TiTaNb3Ru5 (Pm), neutral Ru vacancy (site 4 of 5), 30-atom supercell
functional: DFT-PBE
remark: doubtful: the average over energy may be far from the value at the Fermi level itself, and can even change the other way
mean density of states in a window of roughly ±0.4 eV centred on EF: 0.648 states/eV per atom

WMoAl10 (P312), Sn substituting for Al (site 5 of 5), 1 in 30
functional: rSCAN
mean density of states in a window of roughly ±0.4 eV centred on EF: 0.194 states/eV per atom

SnPtSe4 (P-3m1), P atom occupying a Se lattice site (next to 3 Pt), 25% P doping
functional: DFT-PBE
mean density of states in a window of roughly ±0.4 eV centred on EF: 0.313 states/eV per atom

L21 VCo2Al, neutral Co vacancy, 32-atom supercell
functional: DFT-r2SCAN
mean density of states in a window of roughly ±0.4 eV centred on EF: 0.432 states/eV per atom
total spin moment ms of the cell: 13 μ_B
maximum spin magnetic moment on a single atom: 1.220 μ_B

IrO2 (Cmmm), neutral Ir vacancy (site 2 of 2), 24-atom supercell at +1% (110) epitaxial strain
functional: DFT-PBE
mean density of states in a window of roughly ±0.4 eV centred on EF: 0.598 states/eV per atom

Ti2TaNbRu8Al4 (I4/mmm)
functional: DFT-PBE
remark: doubtful
mean density of states in a window of roughly ±0.4 eV centred on EF: 0.464 states/eV per atom

Nb6AlSiC4 (P-6m2)
functional: DFT-r2SCAN
mean density of states in a window of roughly ±0.4 eV centred on EF: 0.363 states/eV per atom

Ni3RuGeSi (Pmn21)
functional: DFT-PBEsol
remark: doubtful
mean density of states in a window of roughly ±0.4 eV centred on EF: 0.582 states/eV per atom

β1-PdZn
functional: DFT-PBEsol
mean density of states in a window of roughly ±0.4 eV centred on EF: 0.234 states/eV per atom

HgMnO3 (Pm-3m), neutral Hg-on-Mn antisite, 40-atom supercell
functional: DFT-PBE
remark: doubtful
mean density of states in a window of roughly ±0.4 eV centred on EF: 0.406 states/eV per atom
spin polarisation near the Fermi level: 54.79 %

Ti4InAlC2 (P-6m2), N atom occupying a C lattice site, substitution level 1/8
functional: DFT-PBEsol
mean density of states in a window of roughly ±0.4 eV centred on EF: 0.373 states/eV per atom

Li2IrIn (F-43m), neutral Ir vacancy, 32-atom supercell
functional: DFT-PBEsol
mean density of states in a window of roughly ±0.4 eV centred on EF: 0.348 states/eV per atom

CoSe (P6_3/mmc), (11-20) face, slab thickness = 8.9 Å
functional: DFT-PBEsol
mean density of states in a window of roughly ±0.4 eV centred on EF: 0.845 states/eV per atom

Ge5Si2C (P3m1), neutral C vacancy, 32-atom supercell
functional: DFT-PBEsol
mean density of states in a window of roughly ±0.4 eV centred on EF: 0.186 states/eV per atom

SnC (Pnnm), As substituting for Sn, 6.25% As
functional: DFT-PBEsol
mean density of states in a window of roughly ±0.4 eV centred on EF: 0.157 states/eV per atom

Heusler LiPd2Ge
functional: DFT (LDA)
mean density of states in a window of roughly ±0.4 eV centred on EF: 0.467 states/eV per atom